DFT (r2SCAN) predicts that WGe2SiO8 in C2/m has a computed band gap of 0.18 eV. LAK predicts that WIr in P4/mmm has a computed band gap of 0.00 eV. WC gives Rb3NaLi4S4 in P-43m a computed band gap of 2.18 eV. WC gives Ga2AlAs2Sb in P3m1 a computed band gap of 0.00 eV.